DFT results

compound	system	method	remark	adsorption energy (negative if bound) [eV]
SiMe3(NMe2) adsorbed on Si(100)-(2×1), with one OH and one H on each dimer, and every OH on the same side of the row	coverage 0.85 per nm², intact	RPA@PBEsol//r2SCAN+rVV10	not checked against measurements	-0.62
SiMe3(OH) adsorbed on fluorinated monoclinic HfO2(-111), with 18.3 F per nm²	coverage 0.76 per nm², intact	ωB97M-V//r2SCAN+rVV10	not checked against measurements; the surface is metastable, as it has a lower form; a bond of the surface opens	-1.55